Simulation summary

r2SCAN+rVV10 predicts that the reaction Si-O + H2 → Si-H + H-O of one molecule with one Si-O bond in organosilicate glass (SiCOH) with two methyl groups to three Si (modelled as Si27C18O45H54) (at one 1.63 Å bond picked for a low product, with the attacked Si bonded to 3 O and 1 C, and the leaving O to 2 Si at an angle of 140° to the bond, with the molecule beside it, before it reacts) (remark: the glass is a bond-switching model) has a Bader charge on Si at the site of attack of 3.15 e, a Bader charge on the leaving O atom of -1.65 e, a Bader charge of the molecule's attacking hydrogen of -0.03 e and a q_Bader(transferred H) of 0.03 e.

HSE06 predicts that an interstitial titanium atom (Ti_i) in monoclinic HfO2 (P2_1/c, no. 14) (spin state with total moment 1 μB for defect charge +1 and 0 μB for defect charge 0) (remark: the spin is unsure; such barriers missed their lab check, and real ones can be far lower) has a classical electron capture barrier at charge +1 from the configuration coordinate diagram of 0.00 eV and a Marcus activation energy for electron capture by the defect in charge state +1 of 0.00 eV.

transition-state theory on r2SCAN+rVV10 predicts that the reaction Si-O + HF → Si-F + H-O of one molecule with one Si-O bond in P-doped silica glass (PSG, atomic P/Si = 1/8, Si32P4O74 supercell) (representative scissile bond of 1.61 Å, attacked Si center 4-fold coordinated by O, departing O 2-fold by Si with a bond angle of 162°) (remark: not checked against measurements; the glass is a bond-switching model; may be several orders of magnitude too high; rough, as the saddle's unstable mode wasn't resolved; a higher saddle may lie on the way; no tunnelling or back reaction) has a base-10 logarithm of the unimolecular rate constant in s⁻¹ for reaction of the pre-reactive complex at 25 °C of -21.0 and a log10 of the rate in s⁻¹, normalized per bond, at the equilibrium gas loading for 1 bar and 25 °C of -21.0.

HSE06 ΔSCF on r2SCAN+rVV10 geometries predicts that an Al atom (in AlCl2; bonded to 2 Cl, and to 2 O of the surface) of the adsorbed product of the step O-H* + AlCl3 → O-AlCl2* + HCl on hydroxylated wurtzite ZnO(0001), with 5.6 bridging OH per nm² (coverage 0.92 per nm²) (remark: not checked against measurements; the slab has an unscreened polarization field; the product may have lower forms) has an Al 2p3/2 BE shift from Al with 3 bonded Cl neighbors in AlCl3 vapor of -5.21 eV.